Simulation summary

Compound, Symmetry, System, Theory, Remark, Result
ordered Si0.25Ge0.75, P-4m2, biaxially strained by -1% in the (001) plane, PBEsol, -, computed band gap 0.19 eV
gadolinium indium carbide Gd3InC, Pm-3m, -, PBE, -, volume per atom 24.7 Å^3/atom
Ge2Si4W3, Cm, biaxially strained by +0.75% in the (001) plane, r2SCAN, -, unit-cell parameter a 8.631 angstrom; lattice parameter b 3.274 angstrom; lattice constant c 9.739 angstrom; theoretical density 10.57 g/cc; average distance from each atom to its closest neighbor 2.613 angstrom; smallest first-neighbour distance of germanium 2.607 angstrom
BAlSb2, R3m, +0.5% biaxial strain in the (0001) plane, vdW-DF-C09, "doubtful: the average over energy may be far from the value at the Fermi level itself, and can even change the other way", DOS near E_F (about ±0.2 eV) 0.034 states/eV per atom